Computed values

Calculations on thermal atomic layer deposition of Cu on Cu(111) using [CuCl]3, CH3CH2I and H2, pulsed in that order (doses: 10 Pa for 2 s then 100 Pa for 10 s then 100 Pa for 10 s, with 5 s purges) with a mean-field microkinetic model on optB88-vdW//rev-vdW-DF2 (worse than guessing on published processes) (remark: this model missed its lab check; growth may be false or begin too cold, as the functionals may put it too far downhill; self-limited growth) yield a net per-cycle Cu growth at 200 °C of 0.97 atoms/nm², a net per-cycle Cu growth at 300 °C of 7.4 atoms/nm² and a net per-cycle Cu growth at 400 °C of 7.4 atoms/nm².